Calculated properties

| Crystal | Symmetry | Functional | Remark | Result |
|---|---|---|---|---|
| Tl<sub>2</sub>Co(H<sub>2</sub>P<sub>2</sub>O<sub>7</sub>)<sub>2</sub>·2H<sub>2</sub>O | P-1 | r2SCAN+U | - | 1s-projected electron count per H site in the occupied bands 0.4; DOS-weighted average of E − E<sub>VBM</sub> over occupied H 1s states -7.95 eV; 3p-projected electron count per P site in the occupied bands 1.1; DOS-weighted average of E − E<sub>VBM</sub> over occupied P 3p states -6.27 eV; 2p-projected electron count per O site in the occupied bands 5.0; DOS-weighted average of E − E<sub>VBM</sub> over occupied O 2p states -3.95 eV |
| Ce<sub>2</sub>OS<sub>2</sub> | Pnma | r²SCAN | - | saturation magnetisation μ_0M_s 0.21 T |
| AgMgIrCl6 | P-31c | r²SCAN | - | EFG tensor eigenvalue V<sub>zz</sub> for Cl 18.0 ×10²¹ V/m²; asymmetry parameter of the electric field gradient at Cl 0.67; absolute value of the nuclear quadrupole coupling constant of chlorine 35.6 MHz; Cl NQR frequency ν<sub>NQR</sub> (highest line) 19.1 MHz |
| Tl<sub>2</sub>AgUS<sub>4</sub> | P2/m | r2SCAN+rVV10 | - | 5f-projected electron count per U site in the occupied bands 2.8; DOS-weighted average of E − E<sub>VBM</sub> over occupied U 5f states -1.33 eV; 3p-projected electron count per S site in the occupied bands 4.5; DOS-weighted average of E − E<sub>VBM</sub> over occupied S 3p states -2.88 eV |
| Ni<sub>7</sub>Ge<sub>4</sub> | Imm2 | r²SCAN | - | density of states at the Fermi level 0.52 per eV per atom |
| Cs<sub>3</sub>Tm<sub>2</sub>BiTe<sub>6</sub> | C2/m | HSE06 | 4f levels left out | calculated E<sub>g</sub> 2.58 eV |
| CrNiRu | P2<sub>1</sub>/m | r²SCAN | - | V/N 12.2 A^3/atom |
| Ca<sub>2</sub>Pt<sub>4</sub>CuSn<sub>3</sub> | P-4m2 | r²SCAN | - | spectral width of the hyperbolic regime 0.00 eV; mean imaginary part of the interband dielectric function from 800 to 2500 nm 33 |
| PuMnBe<sub>2</sub>H<sub>8</sub> | P-31m | HSE06 | - | calculated E<sub>g</sub> 2.49 eV |
| LaY<sub>4</sub>Se<sub>6</sub> | Cmcm | r2SCAN+rVV10 | - | minimum Y–Se interatomic distance 2.83 Å; minimum La–Se interatomic distance 2.98 Å |
| C<sub>8</sub>H<sub>6</sub>Br<sub>2</sub>O<sub>4</sub> | P2<sub>1</sub>/c | r2SCAN+rVV10 | - | mean atoms-in-molecules (AIM) basin volume for C 8.3 Å^3; mean atoms-in-molecules (AIM) basin volume for H 5.9 Å^3; mean atoms-in-molecules (AIM) basin volume for O 15.1 Å^3; mean atoms-in-molecules (AIM) basin volume for Br 31.3 Å^3 |
| C<sub>5</sub>H<sub>5</sub>N<sub>9</sub> | P-1 | r2SCAN+rVV10 | - | E_above_hull 358 meV atom⁻¹; crystal binding energy relative to isolated atoms 4.72 eV atom⁻¹; crystal density 1.70 g/cc |